Simulation summary

formula; symmetry; system; theory; remark; result
amorphous In-Ga-Zn oxide (In:Ga:Zn = 3:1:2); -; "O atom (bonded to 2 In and 1 Zn; 2.55 Å from the defect) at an O vacancy (charge +2; the missing O was bonded to 2 In and 1 Zn; nearest metals Zn at 2.2 Å, In at 2.3 Å, In at 2.4 Å, Zn at 2.7 Å and In at 3.0 Å)"; LAK on r2SCAN geometries; "such values missed their lab check; a learned potential made the glass; includes a lasting rearrangement of the glass"; C_Q(¹⁷O) 4.95 MHz
first TS of the aqueous Ge(OGeH3)(OH)2-OGeH3 + H3PO4 reaction (Ge-O bond breaking, cluster model of GeO2); -; "3 further explicit waters, etchant at 1 mol/L, associative path; at this point: Ge-O forms and H transfer"; ωB97M-V/SMD//B3LYP-D4; -; "WBI of the Ge–O bond to the leaving group 0.73; IAO charge on the central Ge atom 1.72 e; IAO charge on the leaving O -0.91 e; Ge-O WBO (bond being formed) 0.39"
tetragonal P42/nmc ZrO2 with Mg substituting 6.25% of the cation sites and charge-compensating vacancies on 3.12% of the O sites; -; clamped to the polar phase's (001) plane at -2% biaxial strain, in its own lowest orientation, one quasi-random Zr30Mg2O62 cell; r2SCAN meta-GGA; the same calculation in r2SCAN+rVV10 missed its lab check; relative energy ΔE (vs. monoclinic film) 20.7 meV per formula unit
the reaction CH3CH2CH3* → CH3CH2CH2* + H* on Al-terminated Ni2Al3(10-11); -; -; harmonic transition-state theory on optB88-vdW//rev-vdW-DF2; the same calculation in rev-vdW-DF2 missed its lab check on barriers; "lg(k_fwd/s⁻¹) at 200 °C 1.1; lg(k_fwd/s⁻¹) at 300 °C 2.9; lg(k_fwd/s⁻¹) at 400 °C 4.2; log10 of the reverse rate constant in s⁻¹ at 300 °C, per site at unit coverages -1.2; log₁₀ of the surface reaction probability per collision from the gas phase at 300 °C -8.8"
aqueous oxidation of the Si-Si bond of SiH2-SiH2 in the ring SiH2(SiH2)4 (a cluster model of amorphous silicon) by H2O2; -; 3 further explicit waters, etchant at 1 mol/L, multistep oxidation; PBE0-D3(BJ)/SMD//B3LYP-D4; this method missed its lab check; "ΔG‡ at 25 °C (maximum rise in G from the reactants or any prior minimum) 117.3 kJ/mol; log10 of the Eyring rate constant per bond (s⁻¹) at 25 °C and 1 M etchant -7.8"
CuCl(110) facet; -; reaction Cu* + Cl* + Htfac(g) → Cu(tfac)* + HCl(g) (tfac = trifluoroacetylacetonate) at a top Cu atom (originally bonded to 3 Cl), 1.60 nm² cell; RPBE//r2SCAN+rVV10; "not checked against measurements; the whole slab distorted, so it may not be the real surface"; reaction energy for uptake of the ligand 1.58 eV
amorphous Ga-Zn mixed oxide with a molar Ga-to-Zn ratio of 1:2; -; "Ga atom (bonded to 4 O; 2.75 Å from the defect) at an O vacancy with one H 3.9 Å away (charge -1; as H on metal; the missing O was bonded to 4 Zn; the metals nearest to the vacant site are Zn at 1.6 Å, Zn at 1.8 Å, Zn at 1.9 Å, Zn at 2.1 Å and Zn at 2.9 Å)"; LAK on r2SCAN geometries; "such values missed their lab check; a learned potential made the glass; it may ionize in a larger cell; metals trap two of the electrons, and in HSE06 such forms are almost never as stable as charge +1"; NQCC C_Q for Ga-71 11.1 MHz
amorphous phase of In-Ga-Zn-O with 10:1:1 cation stoichiometry; -; "In atom (bonded to 6 O; to 5 O without the defect; 3.83 Å from the defect) at an O vacancy (charge +2; the missing O was bonded to 2 In and 1 Ga; nearest metals Ga at 2.1 Å, In at 2.4 Å, In at 2.4 Å, Zn at 2.9 Å and In at 3.5 Å)"; LAK on r2SCAN geometries; "such values missed their lab check, which had only other elements; a learned potential made the glass"; indium-115 quadrupolar coupling C_Q 297 MHz
Si; -; substitutional tellurium impurity adjacent to a substitutional aluminum impurity (TeSi–AlSi), in its lowest form at each charge; HSE06 hybrid DFT; -; "defect relaxation volume for q = 0 15.9 Å3; biaxial strain coefficient of the formation energy, (001) plane, tensile strain positive, charge state q = 0 -122 meV/%; strain derivative of the defect formation energy for uniaxial stress along [110] (tensile strain positive), charge state 0, minimum over defect orientations -77 meV/%; strain derivative of the defect formation energy for uniaxial stress along [110] (tensile strain positive), charge state 0, maximum over defect orientations -38 meV/%"
further H atom added to Ru(10-15) with an existing H coverage of 8.9 atoms nm⁻²; -; 1.69 nm² cell; rev-vdW-DF2; "this method missed its lab check on clean surfaces; the clean surface's cell may differ in width"; weakening of adsorption relative to the clean surface (positive if weaker) 0.16 eV
bare (111)-oriented palladium surface; -; ordered monolayer of the carboxylic acid C19H38O2 (R-COOH → RCOO* + ½ H2, R = octadecyl), 3.81 molecules per nm², 1 per cell; rev-vdW-DF2; "this kind of calculation missed its lab check; r2SCAN+rVV10's magnetism here may be an artefact; such tilts were far too large"; inclination of the molecular tails to the surface normal 48 degrees
a-SiO2 (4.1 OH/nm²); -; "band of the Si-O stretch of O bonded to Hf and Si (mixed with the Si-O stretch of OH bonded to Si; one mode per cell) at the reacting site before the step O-H* + O-Hf(C5H5)(NMe2)2* → (O)2Hf(C5H5)(NMe2)* + HNMe2 (earlier: HfCp(NMe2)3 binds at O-H and loses NMe2 as HNMe2), 1.5 nm² cell"; r2SCAN+rVV10; one small patch, and a learned potential made the glass; "average length of the stretching bonds 1.613 angstrom; Cartesian interatomic force constant along the bond 26.0 eV/Å²; band composition (share of the assigned motion) 51 %"
Si-terminated TaSi2(10-12) with subsurface interstitial O; -; the most weakly bound atom of an adsorbed layer of 9.8 O atoms/nm² (10 per cell), with the others left on the surface, most stable site 2.15 to 4.3 Å deep; r2SCAN+rVV10 on rescaled rev-vdW-DF2 geometries; "the same calculation in rev-vdW-DF2 missed its lab check on pure metals; reference state: metastable, as a structure with one of the layer's atoms under the surface lies lower"; energy difference ΔE with respect to O at the surface adsorption site 3.12 eV
Ge; Fd-3m; ordered alloy with C on 1 of 16 Ge sites, neutral Ge15C cell of symmetry F-43m, in shear on (111) along [11-2], other stresses relaxed; DFT (PBEsol); -; "true shear stress at a shear strain of 21% 4.26 GPa; true shear stress at a shear strain of 24.5% 4.21 GPa; true shear stress at a shear strain of 28% 4.08 GPa"
4H-SiC(0001) with one OH on every top-layer Si atom; -; ordered monolayer of the aminosilane C14H16F17NSi (O-H* + R-SiMe2(NMe2) → O-SiMe2R* + HNMe2, R = 1H,1H,2H,2H-perfluorodecyl), 2.04 molecules per nm², 1 per cell; BEEF-vdW on rev-vdW-DF2 geometries; "this kind of calculation missed its lab check; on the hexagonally stacked one of this polytype's two terraces; such changes were mostly too negative; the uncoated slab has two close forms, which differ in work function; the reference surface relaxed to a lower form"; work function change upon coating (vacuum level shift, no band bending) 0.25 eV
amorphous phase of In-Ga-Zn-O with 2:1:3 cation stoichiometry; -; "Zn atom (bonded to 4 O; 3.73 Å from the defect) at an O vacancy holding one H (charge +1; as H on metal; the missing O was bonded to 2 In, 1 Ga and 1 Zn; nearest metals Ga at 1.7 Å, In at 2.2 Å, In at 2.5 Å, Zn at 2.5 Å and Ga at 3.2 Å)"; r2SCAN meta-GGA; "not checked against measurements; a learned potential made the glass; without the cell's charged background, about 0.2 eV higher per unit of positive charge; with the core hole its sign may differ"; "Zn 1s BE shift (initial state only) vs. mean Zn BE of the defect-free film -0.18 eV; initial-state Zn 1s core-level binding energy shift relative to the same atom in the defect-free structure 0.13 eV"
reaction Si3H8* → SiH3SiH2* + SiH3* on Si-terminated C54-TiSi2(111) precovered with 3.9 (Cp) per nm²; -; 1.82 nm² cell; harmonic transition-state theory on RPBE//rev-vdW-DF2; "the layer has a lower arrangement that the search missed; the saddle has no imaginary mode on a rigid slab; the layer rearranges into a higher form than its reference, and a lower one may exist; DFT didn't follow the whole path"; base-10 logarithm of the reaction probability per incident gas molecule at 300 °C, if not blocked by the layer -41.3
elementary reaction Ta(NH)I3* + H* → Ta(NH)I2* + HI* on ε-TaN(10-11) with N termination; -; -; harmonic transition-state theory on RPBE//rev-vdW-DF2; the barrier may be far too high, as the path may not begin at the reactant's lowest pose; log10 of the reverse rate constant in s⁻¹ at 300 °C, per site at unit coverages -5.0
elementary step cyclo[CH2CH2CH2CH2CH2CH2CH2CH]* → cyclo[CH2CH2CH2CH2CH2CH2CHCH]* + H* on the Rh(100) surface; -; -; r2SCAN+rVV10//rev-vdW-DF2; the same calculation in rev-vdW-DF2 missed its lab check; activation barrier relative to the adsorbed reactant 0.20 eV
cubic diamond (C); -; substitutional oxygen impurity adjacent to a substitutional magnesium impurity (OC–MgC), charge -2, Cs symmetry; PBEsol at r2SCAN's lattice; -; average O–C bond length over 2 bonds to the defect O 1.378 angstrom
single layer PbSnTe2 of SnS type (upper: Sn and Te, lower: Pb and Te); -; relaxed from a polar start; r2SCAN meta-GGA; not checked against measurements; "armchair lattice constant 4.664 angstrom; lattice constant along the zigzag (ZZ) axis 4.574 angstrom; thickness t between the top and bottom planes of atoms 3.12 angstrom; off-center displacement of the metal ions along the armchair axis 0.197 angstrom; in-plane 2D polarization 175 pC/m; V(top vacuum) − V(bottom vacuum) -0.356 V"
bare NiAl(110); -; "surface Al atom (bonded to 6 Ni and 2 Al, and to N of the adsorbate; 0.2 Å above the adsorbate-free surface's top heavy atom) beside intact adsorbed EtNH2, coverage 1.08 per nm²"; PBEsol ΔSCF on r2SCAN+rVV10 geometries; "its lab check passed, but had no case like this; its calibration, in a metal, may not carry over"; BE(Al 2p3/2) relative to the Fermi edge with single-line experimental calibration 72.77 eV
bixbyite In2O3; -; tin-for-indium substitution adjacent to a nitrogen-for-oxygen substitution (SnIn–NO), charge +1, spin 1/2, on the In site with 6 O at a mean 2.18 Å, about C1 symmetry, nucleus: O with 4 In at 2.16 to 2.23 Å, 2.81 Å from the atom with the most spin; HSE06 hybrid DFT; -; p-orbital spin population in the atom's PAW sphere 0.040 electrons
AlAs:Be (F-43m, [Be] = 1.4×10²¹ cm⁻³, 6.25% of the Al sublattice); -; periodic array of neutral dopants, at the undoped r2SCAN lattice, no spin-orbit coupling; r2SCAN meta-GGA; the same calculation in HSE06 missed its lab check; "calculated bandgap shift of the undoped host with the same number of holes and a uniform compensating background 0.049 eV; optical effective mass m*_opt of the dopant-free host with as many holes and a uniform neutralizing background 0.583 m0; unscreened free-carrier plasma energy of the dopant-free host under p-type jellium doping to the same carrier concentration 1.80 eV"